amorphous oxide with a metal composition of In:Ga:Zn = 1:1:4, Ga atom (bonded to 4 O; 3.94 Å from the defect) at interstitial H (charge -1; as a hydroxyl; nearest metals Zn at 2.3 Å, Zn at 2.5 Å, Zn at 2.5 Å, Zn at 2.6 Å and Zn at 2.9 Å) | r2SCAN meta-GGA (remark: not checked against measurements; a learned potential made the glass; metals trap two of the electrons, and in HSE06 such forms are almost never as stable as charge +1; includes a lasting rearrangement of the glass; without the cell's charged background, about 0.2 eV higher per unit of positive charge; with the core hole its sign may differ) | Ga 1s binding energy shift without final-state effects, relative to the Ga average in the defect-free film -0.08 eV | Ga 1s BE shift (initial state only, same atom, defective minus pristine) 0.05 eV
amorphous oxide with a metal composition of In:Ga:Zn = 3:2:1, Ga atom (bonded to 5 O; 2.73 Å from the defect) at interstitial H (charge -1; as a hydroxyl; nearest metals Zn at 2.4 Å, Zn at 2.6 Å, Ga at 2.7 Å, In at 2.7 Å and In at 3.0 Å) | r2SCAN meta-GGA (remark: not checked against measurements; a learned potential made the glass; metals trap two of the electrons, and in HSE06 such forms are almost never as stable as charge +1; includes a lasting rearrangement of the glass; without the cell's charged background, about 0.2 eV higher per unit of positive charge; with the core hole its sign may differ) | Ga 1s binding energy shift without final-state effects, relative to the Ga average in the defect-free film 0.28 eV | Ga 1s BE shift (initial state only, same atom, defective minus pristine) -0.18 eV
amorphous gallium-zinc oxide (5:1 Ga:Zn), Ga atom (with a share of the trapped electrons; neighbours O at 1.89, 1.90 and 1.93 Å; nearest metal Ga at 2.63 Å; 1.65 Å from the defect) at an O vacancy (charge 0; the missing O was bonded to 3 Ga; nearest metals Ga at 1.6 Å, Ga at 1.7 Å, Ga at 2.3 Å, Ga at 3.2 Å and Ga at 3.3 Å) | r2SCAN meta-GGA (remark: not checked against measurements; a learned potential made the glass; includes a lasting rearrangement of the glass; with the core hole its sign may differ) | Ga 1s binding energy shift without final-state effects, relative to the Ga average in the defect-free film 0.18 eV | Ga 1s BE shift (initial state only, same atom, defective minus pristine) -0.02 eV
amorphous oxide with a metal composition of In:Ga:Zn = 1:3:6, Ga atom (bonded to 4 O; 2.92 Å from the defect) at an O vacancy holding one H (charge -1; as H on metal; the missing O was bonded to 1 In, 1 Ga and 2 Zn; nearest metals Zn at 1.6 Å, Zn at 1.8 Å, Ga at 2.2 Å, In at 2.3 Å and Zn at 2.6 Å) | r2SCAN meta-GGA (remark: not checked against measurements; a learned potential made the glass; it may ionize in a larger cell; metals trap two of the electrons, and in HSE06 such forms are almost never as stable as charge +1; without the cell's charged background, about 0.2 eV higher per unit of positive charge; with the core hole its sign may differ) | Ga 1s binding energy shift without final-state effects, relative to the Ga average in the defect-free film 0.02 eV | Ga 1s BE shift (initial state only, same atom, defective minus pristine) -0.09 eV
amorphous Ga2O3, Ga atom (bonded to 5 O; 3.60 Å from the defect) at interstitial H (charge +1; as a hydroxyl; nearest metals Ga at 2.3 Å, Ga at 2.6 Å, Ga at 2.7 Å, Ga at 2.7 Å and Ga at 2.9 Å) | r2SCAN meta-GGA (remark: not checked against measurements; a learned potential made the glass; without the cell's charged background, about 0.2 eV higher per unit of positive charge; with the core hole its sign may differ) | Ga 1s binding energy shift without final-state effects, relative to the Ga average in the defect-free film -0.33 eV | Ga 1s BE shift (initial state only, same atom, defective minus pristine) 0.13 eV
amorphous indium-gallium oxide (1:2 In:Ga), Ga atom (bonded to 4 O; 3.70 Å from the defect) at an O vacancy holding one H (charge -1; as H on metal; the missing O was bonded to 3 Ga; nearest metals Ga at 1.9 Å, Ga at 2.1 Å, Ga at 2.4 Å, Ga at 2.7 Å and Ga at 3.4 Å) | r2SCAN meta-GGA (remark: not checked against measurements; a learned potential made the glass; it may ionize in a larger cell; metals trap two of the electrons, and in HSE06 such forms are almost never as stable as charge +1; without the cell's charged background, about 0.2 eV higher per unit of positive charge; with the core hole its sign may differ) | Ga 1s binding energy shift without final-state effects, relative to the Ga average in the defect-free film 0.12 eV | Ga 1s BE shift (initial state only, same atom, defective minus pristine) 0.38 eV
amorphous oxide with a metal composition of In:Ga:Zn = 1:2:1, Ga atom (bonded to 4 O; 3.16 Å from the defect) at an O vacancy (charge +2; the missing O was bonded to 1 In and 2 Ga; nearest metals In at 2.4 Å, Ga at 2.4 Å, Zn at 2.7 Å, Zn at 2.8 Å and Zn at 3.0 Å) | r2SCAN meta-GGA (remark: not checked against measurements; a learned potential made the glass; without the cell's charged background, about 0.2 eV higher per unit of positive charge; with the core hole its sign may differ) | Ga 1s binding energy shift without final-state effects, relative to the Ga average in the defect-free film -0.10 eV | Ga 1s BE shift (initial state only, same atom, defective minus pristine) 0.09 eV
amorphous oxide with a metal composition of In:Ga:Zn = 2:3:1, Ga atom (bonded to 4 O; to 5 O without the defect; 3.49 Å from the defect) at an O vacancy (charge +2; the missing O was bonded to 2 In and 2 Ga; nearest metals Ga at 2.1 Å, In at 2.3 Å, Ga at 2.4 Å, In at 2.7 Å and Ga at 3.3 Å) | r2SCAN meta-GGA (remark: not checked against measurements; a learned potential made the glass; without the cell's charged background, about 0.2 eV higher per unit of positive charge; with the core hole its sign may differ) | Ga 1s binding energy shift without final-state effects, relative to the Ga average in the defect-free film 0.49 eV | Ga 1s BE shift (initial state only, same atom, defective minus pristine) 0.15 eV
amorphous InGaZnO4 of low density (5.24 g/cm³), Ga atom (bonded to 4 O; 3.61 Å from the defect) at an O vacancy with one H 2.8 Å away (charge -1; as H on metal; the missing O was bonded to 2 Ga and 2 Zn; the metals nearest to the vacant site are Ga at 1.5 Å, Ga at 1.6 Å, Zn at 2.5 Å, Zn at 2.8 Å and Ga at 3.6 Å) | r2SCAN meta-GGA (remark: not checked against measurements; a learned potential made the glass; metals trap two of the electrons, and in HSE06 such forms are almost never as stable as charge +1; without the cell's charged background, about 0.2 eV higher per unit of positive charge; with the core hole its sign may differ) | Ga 1s binding energy shift without final-state effects, relative to the Ga average in the defect-free film -0.54 eV | Ga 1s BE shift (initial state only, same atom, defective minus pristine) -0.22 eV
amorphous In-Ga-Zn oxide (In:Ga:Zn = 2:1:1), Ga atom (bonded to 4 O and 1 H; to 5 O without the defect; 2.02 Å from the defect) at an O vacancy holding one H (charge -1; as H on metal; the missing O was bonded to 1 In and 2 Ga; nearest metals Ga at 1.9 Å, Ga at 2.0 Å, In at 2.3 Å, In at 3.0 Å and Zn at 3.5 Å) | r2SCAN meta-GGA (remark: not checked against measurements; a learned potential made the glass; it may ionize in a larger cell; metals trap two of the electrons, and in HSE06 such forms are almost never as stable as charge +1; without the cell's charged background, about 0.2 eV higher per unit of positive charge; with the core hole its sign may differ) | Ga 1s binding energy shift without final-state effects, relative to the Ga average in the defect-free film 0.13 eV | Ga 1s BE shift (initial state only, same atom, defective minus pristine) 0.42 eV
amorphous In-Ga oxide (In:Ga = 1:1), Ga atom (bonded to 5 O; to 4 O without the defect; 3.79 Å from the defect) at an O vacancy with one H 3.3 Å away (charge -1; as H on metal; the missing O was bonded to 1 In and 2 Ga; the metals nearest to the vacant site are In at 1.5 Å, Ga at 1.7 Å, Ga at 2.7 Å, Ga at 3.5 Å and In at 3.7 Å) | r2SCAN meta-GGA (remark: not checked against measurements; a learned potential made the glass; metals trap two of the electrons, and in HSE06 such forms are almost never as stable as charge +1; without the cell's charged background, about 0.2 eV higher per unit of positive charge; with the core hole its sign may differ) | Ga 1s binding energy shift without final-state effects, relative to the Ga average in the defect-free film -0.17 eV | Ga 1s BE shift (initial state only, same atom, defective minus pristine) -0.18 eV
amorphous indium-gallium oxide (1:5 In:Ga), Ga atom (bonded to 4 O; 2.05 Å from the defect) at an O vacancy (charge 0; the missing O was bonded to 1 In and 2 Ga; nearest metals Ga at 1.6 Å, Ga at 2.1 Å, In at 2.2 Å, Ga at 3.0 Å and Ga at 3.3 Å) | r2SCAN meta-GGA (remark: not checked against measurements; a learned potential made the glass; with the core hole its sign may differ) | Ga 1s binding energy shift without final-state effects, relative to the Ga average in the defect-free film 0.14 eV | Ga 1s BE shift (initial state only, same atom, defective minus pristine) 0.37 eV